First-principles data

Compound, Symmetry, Case, Functional, Result
orthorhombic InGa₂Sb₃, Cmc2₁, "(110) surface plane, 13.0 Å thick", r²SCAN, E_surf 0.43 J/m^2
InSbTe2, R3m, "(11-20) surface, 10.7 Å film", HSE, calculated smallest direct gap 0.447 eV